DFT results

## CrSe2 in P-3m1
r²SCAN+rVV10 results
percent a-axis strain at 1% volumetric strain: 0.19
percentage change in lattice constant c for a volume change of 1%: 0.61

## BiRhS in P213, cubic, free holes
r²SCAN + SOC results
remark: The undoped crystal's own electrons and holes change the coefficient by 10 μV/K or more up to 10¹⁹ per cm³ at 600 K and up to 10²⁰ at 900 K, and the second set's often at heavier doping and lower temperature too. Those values hang on the gap, and on giving electrons and holes the same relaxation time. r2SCAN usually makes a gap too narrow. HSE06 gives these bands a gap of 0.74 eV
S at carrier concentration 1e+18 cm⁻³ and T = 300 K: 538 μV/K
S at carrier concentration 1e+19 cm⁻³ and T = 300 K: 342 μV/K
S at carrier concentration 1e+20 cm⁻³ and T = 300 K: 161 μV/K
S at carrier concentration 1e+21 cm⁻³ and T = 300 K: 49 μV/K

## zeta-V2O5
r²SCAN + SOC results
remark: The holes are so heavy that they may hop rather than move in bands, which the calculation assumes
intrinsic conductivity normalised by the scattering time τ along the axis of highest σ at 900 K: 0.00049 ×10¹⁸ per Ω m s
undoped electrical conductivity over relaxation time along the second principal axis at 900 K: 3.6e-05 ×10¹⁸ per Ω m s
electrical conductivity divided by relaxation time (undoped, third-best conducting axis, 900 K): 2.5e-06 ×10¹⁸ per Ω m s

## BaYAgTeSe2 in Cmcm, orthorhombic
HSE06 + SOC results
carrier concentration n = p in the undoped material at 900 K: 5e+15 per cm³